Calculated properties

Ga2AsSb [Pmm2]
functional: WC
remark: doubtful
density of states N(E) averaged over approximately E_F ± 0.2 eV: 0.357 states/eV per atom
average v_F: 10.41 10⁵ m/s

Al4P3Sb [Cm, #8], constrained to the Ga4P3Sb lattice
functional: DFT-PBEsol
nearest-neighbor distance averaged over all atoms: 2.385 Å
average of the 4 shortest interatomic distances from the Al site: 2.431 Å